{"compound": "PtPdTe2Se2", "space_group": "Pm", "method": "PBE+D3(BJ)", "calculated band gap Eg [eV]": 0.0}
{"compound": "rock-salt PbSe", "space_group": "Fm-3m", "system": "(001) surface, 15.5 Å film", "method": "r²SCAN", "surface formation energy [J/m2]": 0.2}
{"compound": "3R-MoSe2", "system": "nanosheet, 1 layer", "method": "r2SCAN+rVV10", "EA [eV]": 4.0}
{"compound": "famatinite-type Cu3AsSe4", "system": "Zn incorporated on the Cu sublattice (site 2 of 2), 16.7% Zn", "method": "GGA-PBE", "DOS within ~0.4 eV of EF [states/eV per atom]": 0.430}